Calculated properties

* Rb2WO6Te (P2_13, no. 198): G₀W₀@r2SCAN theoretical smallest vertical QP gap minus fundamental QP gap (G₀W₀ without e–h interaction) 0.09 eV
* C12H14BN (P1, no. 1): G₀W₀@r2SCAN theoretical smallest vertical QP gap minus fundamental QP gap (G₀W₀ without e–h interaction) 0.01 eV
* NbTiAuCaO6 (R3, no. 146): G₀W₀@r2SCAN theoretical smallest vertical QP gap minus fundamental QP gap (G₀W₀ without e–h interaction) 0.30 eV
* Rb4Au3Br (P4/mmm): G₀W₀@r2SCAN theoretical smallest vertical QP gap minus fundamental QP gap (G₀W₀ without e–h interaction) 1.34 eV
* ordered Cd0.5Zn0.5Se (P-4m2, no. 115): G₀W₀@r2SCAN theoretical smallest vertical QP gap minus fundamental QP gap (G₀W₀ without e–h interaction) 0.00 eV
* Sc3CoO6 (R-3, no. 148): G₀W₀@r2SCAN theoretical smallest vertical QP gap minus fundamental QP gap (G₀W₀ without e–h interaction) 0.00 eV
* GeNbCl6F2 (C2/m): G₀W₀@r2SCAN theoretical smallest vertical QP gap minus fundamental QP gap (G₀W₀ without e–h interaction) 0.07 eV
* Se4S2O6F2 (C2/m, no. 12): G₀W₀@r2SCAN theoretical smallest vertical QP gap minus fundamental QP gap (G₀W₀ without e–h interaction) 0.00 eV